{"compound": "amorphous InGaZnO4 of low density (4.75 g/cm³)", "system": "H atom (neighbours Ga at 1.71 Å (which has 3 O), In at 2.06 Å (5 O); nearest O at 2.65 and 2.79 Å) at an O vacancy holding one H (charge +1; as H on metal; the missing O was bonded to 2 In, 1 Ga and 1 Zn; nearest metals Ga at 2.0 Å, In at 2.0 Å, In at 2.5 Å, Zn at 2.8 Å and Zn at 3.5 Å)", "method": "r2SCAN meta-GGA", "remark": "such values missed their lab check, which had only other elements; a learned potential made the glass", "²H quadrupole coupling constant C_Q [MHz]": 0.041, "quadrupole asymmetry parameter η": 0.66}